{"formula": "Bi1 H2 Li1 O4", "sg": "C2/m", "xc": "the RPA on parting layers (on PBEsol's orbitals, with r2SCAN+rVV10's spacing and relaxation)", "exfoliation energy by the RPA [meV/Å²]": 37.7}
{"formula": "Cl1 P1 Si1", "sg": "R3m", "xc": "the RPA on parting layers (on PBEsol's orbitals, with r2SCAN+rVV10's spacing and relaxation)", "exfoliation energy by the RPA [meV/Å²]": 10.9}
{"formula": "LiH2PO4 (lithium dihydrogen phosphate)", "sg": "C2", "xc": "the RPA on parting layers (on PBEsol's orbitals, with r2SCAN+D4's spacing and relaxation)", "exfoliation energy by the RPA [meV/Å²]": 31.9}
{"formula": "LaBiOS2", "sg": "P21/m", "xc": "the RPA on parting layers (on PBEsol's orbitals, with r2SCAN+D4's spacing and relaxation)", "exfoliation energy by the RPA [meV/Å²]": 32.3}
{"formula": "NaSnP", "sg": "R3m", "xc": "the RPA on parting layers (on PBEsol's orbitals, with r2SCAN+rVV10's spacing and relaxation)", "exfoliation energy by the RPA [meV/Å²]": 74.1}
{"formula": "Bi2 O1 Se2", "sg": "P4/nmm", "xc": "the RPA on parting layers (on PBEsol's orbitals, with r2SCAN+D4's spacing and relaxation)", "exfoliation energy by the RPA [meV/Å²]": 34.5}